First-principles data

bare Cu(100) surface, ordered monolayer of the phosphonic acid C6H6F9O3P (R-PO(OH)2 → RPO3H* + ½ H2, R = 1H,1H,2H,2H-perfluorohexyl), 2.25 molecules per nm², 1 per cell by r2SCAN+rVV10 on rev-vdW-DF2 geometries (remark: this kind of calculation missed its lab check; such changes were mostly too negative) → Φ_coated − Φ_uncoated -0.77 eV
InGaZnO4 (space group R3m) with 4% Nb substitution on the Ga sublattice (4.9×10²⁰ cm⁻³), crystal with Ga and Zn in separate layers, periodic array of neutral dopants, at the undoped r2SCAN lattice, site symmetry m, no spin-orbit coupling by TASK on r2SCAN geometries (remark: not checked against measurements) → EF − EC (rigid-band approximation, undoped host at the same electron concentration) 1.051 eV, density of states at the Fermi energy for a rigid-band model of the pristine host with equal electron density 1.7e+21 per eV per cm³
F impurity at the hcp Ru (11-23)[1-100] symmetric tilt GB, 1.21 solute atoms per nm² by DFT-PBEsol (remark: the same calculation in r2SCAN missed its lab check) → segregation energy at the most favorable segregation site, referenced to the lowest-energy bulk Ru site (negative means segregation is favorable) -2.08 eV
Zn3MgSe4 (space group P-43m), aluminum at an interstitial site, an ordered alloy by DD-RSH-CAM (remark: a lower state may be missing; a further charge may be stable; this method missed its lab check) → highest thermodynamically stable charge state 3 e, minimum stable charge state -1 e
rock-salt PbSe (space group Fm-3m), interstitial Mg by r2SCAN+rVV10 with HSE06 band edges + a hydrogenic model with r2SCAN's band mass (remark: a lower state may be missing; spin-orbit coupling matters here, and is left out; this method missed its lab check) → (2+/+) level relative to the valence band maximum 0.72 eV, (2+/+) level's depth below the conduction band minimum 0.00 eV, (+/0) level relative to the valence band maximum 0.72 eV, (+/0) level's depth below the conduction band minimum 0.00 eV
Sc at the Σ13 (510)[001] symmetric tilt grain boundary in bcc Mo, one solute atom per 0.76 nm² by DFT-PBEsol (remark: only its sign in r2SCAN was checked against measurements) → solute-induced change in the work of separation per solute atom in the Rice-Wang model, lowest-energy site on either fracture surface (negative = embrittling) -0.77 eV
diamond-cubic Ge (space group Fd-3m), Pt on Ge's site, at the measured lattice, charge +1, spin 1/2, about C3v symmetry, nucleus: Ge with 4 Ge at 2.45 Å, 7.97 Å from the atom with the most spin, mean of 3 alike by r2SCAN on HSE06 geometries (remark: sensitive to the k-mesh; rough, as it's sensitive to the k-mesh; the isotropic part lacks core polarization) → ⁷³Ge isotropic HF parameter a -8.50 MHz, anisotropic ⁷³Ge hyperfine coupling constant b (A∥ = a + 2b) -0.59 MHz
Mo diffusion along the coincidence-site-lattice interface between Ir(111) and O-terminated α-quartz SiO2(0001), matched at 13:4 surface cells, rotated by 13.9°, SiO2 strained by -0.4% and -0.4% by DFT-r2SCAN (remark: this method missed its lab check; an idealized interface; metastable, as the host can rebuild around the defect) → Em of the Mo interstitial/interstitialcy along [-101] 1.87 eV, Em of the Mo interstitial/interstitialcy along [1-21] 1.87 eV